hexagonal close-packed tin by AM05 (remark: doubtful: it includes the strain energy of another functional's geometry) → energy relative to the diamond cubic phase 6.78 meV/atom